Simulation summary

GGA-PBE predicts that the (110) surface of cubic HfPtSi in F$\bar{4}$3m (4.3 Å thick film) (remark: doubtful: the gap is so narrow that the bands may be crossed or inverted) has a calculated direct gap E$_{g}$,dir of 0.153 eV.